{"formula": "tetragonal TiSi₃C₄", "sg": "P-4m2", "case": "point defect Hf_Ti, on 1 of 4 sublattice sites", "xc": "TPSS", "computed widest gap in the density of states around E_F [eV]": 0.920, "computed gap between the highest occupied and lowest unoccupied levels [eV]": 0.920}
{"formula": "2H-CuScO2", "sg": "P63/mmc", "case": "(11-20) surface, 6.4 Å film", "xc": "GGA-PBE", "electron affinity χ [eV]": 2.1}
{"formula": "monoclinic PbSi₅Ge₄C₂", "sg": "Cm", "xc": "GGA-PBEsol", "density of states N(E) averaged over approximately E_F ± 0.4 eV [states/eV per atom]": 0.131, "ΔE_mix vs. Cm PbSi₅Ge₆ and Cm PbSi₅C₆ [meV atom⁻¹]": 231.6}
{"formula": "cubic AlAg₂Mg", "sg": "Fm-3m", "case": "(110)-oriented surface, 6.9 Å thick layer", "xc": "rev-vdW-DF2", "density of states N(E) averaged over approximately E_F ± 0.2 eV [states/eV per atom]": 0.352}
{"formula": "orthorhombic ordered Sn₀.₅Si₀.₅O₂", "sg": "Cmmm", "xc": "r²SCAN+rVV10", "mean atomic volume [Å³/atom]": 10}
{"formula": "Si4C3Ge", "sg": "Amm2", "case": "As substituting for Ge, 1 in 4", "xc": "DFT-LDA", "density of states N(E) averaged over approximately E_F ± 0.4 eV [states/eV per atom]": 0.104}
{"formula": "hexagonal Ga₂CaP₂", "sg": "P6₃/mmc", "case": "(11-20)-oriented surface, 7.7 Å thick layer", "xc": "PET-MAD-S 1.6+D3(BJ) (machine-learned potential)", "surface energy σ [J m-2]": 1.1}
{"formula": "monoclinic PdCoSi₂", "sg": "P2₁", "case": "(001)-oriented surface, 13.8 Å thick layer", "xc": "DFT-LDA", "remark": "doubtful: it includes the strain energy of another functional's geometry", "surface energy σ [J m-2]": 1.8}
{"formula": "trigonal InGa₂AsSb₂", "sg": "P3m1", "case": "(11-20)-oriented surface, 4.3 Å thick layer", "xc": "GGA-PBEsol", "VBM depth below vacuum [eV]": 5.0}
{"formula": "Li4SiGeO6", "sg": "Cm", "xc": "rigid-ion Morse (force field)", "bulk elastic modulus [GPa]": 71}
{"formula": "cubic Ir₇Sc₄Si₆", "sg": "Im-3m", "case": "point defect V_Ir× (6-fold site), 34-atom host supercell", "xc": "r²SCAN", "density of states N(E) averaged over approximately E_F ± 0.4 eV [states/eV per atom]": 0.442}
{"formula": "vacancy-ordered double perovskite PtCs₂Br₆", "case": "(110)-oriented surface, 3.8 Å thick layer", "xc": "GGA-PBEsol", "electron affinity χ [eV]": 4.4}